Calculated properties

According to PBE, HfNbO4 (Pc, No. 7) has a density of 8.185 g/cm³, a mean distance to the nearest neighbour of 2.074 Å, a lattice constant a of 5.104 Å, a lattice constant b of 5.140 Å, a lattice constant c of 5.298 Å and a β of the conventional cell of 101.7 °. According to r²SCAN, AlB3P2Sb2 (Cmm2, No. 35) has a density of states within about 0.4 eV of the Fermi level of 0.038 states/eV per atom. According to r²SCAN, ordered Cu2Si0.5Ge0.5O4 (I-4m2, No. 119) has a theoretical band gap of 0.00 eV. According to WC, a (1 0 0)-oriented surface of tetragonal GeAs (16.8 Å film) (remark: doubtful: it includes the strain energy of another functional's geometry) has a surface energy of 0.73 J/m2. According to PET-OMat-S (machine-learned potential), GeHfSn2Si2N8 (Pm) has a volume of 14.0 Å³/atom. According to PET-MAD-S 1.6 (machine-learned potential), CuGaS2 (Pmn2_1, No. 31) has a bulk modulus of 74 GPa. Measurements on CuGaS2 (chalcopyrite, I-42d) find a bulk modulus of 96 GPa. At the PBE level, ordered Cd0.5Zn0.5Se0.5Te0.5 (R3m, No. 160) shows a lattice constant a of 4.379 Å, a lattice constant c of 21.41 Å, a density of 5.384 g/cm³, a mean distance to the nearest neighbour of 2.583 Å and a shortest distance between two atoms of 2.481 Å. At the r²SCAN level, a (11-20)-oriented surface of BaAlSi (P-6m2, No. 187) (4.3 Å film) shows a surface energy of 0.85 J/m2. According to PBE+D3(BJ), a sheet of Sb2Te3 (Pnma, No. 62) (2 layers) has an ionization energy of 4.59 eV. According to GFN1-xTB (tight binding), the neutral vacancy in fcc Ti (27-atom cell, from the pure elements) has a defect formation energy of 0.69 eV. In experiments on Ti (P63/mmc), the vacancy formation energy is 1.27 eV. According to PBE, Li3AlGa2O6 (C2/m) has a volume of 9.0 Å³/atom. According to PBEsol, a (1 1 0)-oriented surface of chalcopyrite LiInTe2 (I-42d, No. 122) (9.2 Å film) has an ionization energy of 5.55 eV.